Computed values

formula; symmetry; case; theory; remark; result
baddeleyite (ZrO2); -; Ge_Zr-Si_Zr pair; r²SCAN; -; "(+/0) thermodynamic transition level above the valence band edge 0.23 eV; (0/2-) thermodynamic transition level above the valence band edge 3.00 eV"
alpha-SnO; P4/nmm; F_O-F_O pair; HSE; -; complex binding energy (energy released on pairing) for (F_O–F_O)•• from F_O• + F_O• -0.14 eV
FeAl6; Cmcm; isolated Cu impurity; r²SCAN; it replaces Al; "solution enthalpy at the solid solubility limit 0.16 eV; ΔV -3.8 Å³ per solute atom"
(10-12) VSe surface; P63/mmc; Se-terminated, with 2 V beneath, from the bulk band edges; r²SCAN; -; CBM depth below vacuum 3.11 eV
MnSn2; I4/mcm; neutral Sn vacancy, Sn-rich; r²SCAN; -; formation energy E_f 0.93 eV
Bi2O3; P21/c; Pb_Bi, 4e (0.21, 0.59, 0.07), under optimal growth conditions for forming this defect; r2SCAN with HSE06 band edges; further charges may be stable; "E_form at the VBM (q = +1) 0.52 eV; E_form at the VBM (q = 0) 1.21 eV; E_form at the VBM (q = -1) 1.77 eV"
Cs3Tb2DyS6; C2/m; Cs on Tb's site, in the growth that favours it most; r2SCAN+rVV10 with HSE06 band edges; further charges may be stable; formation energy for E_F in the middle of the band gap 2.25 eV
LaY7O12; C2/c; Cl_O, Wyckoff position 8f (0.13, 0.36, 0.03), at the chemical potential limit most favorable to the defect; r2SCAN with HSE06 band edges; -; formation energy for E_F in the middle of the band gap 0.58 eV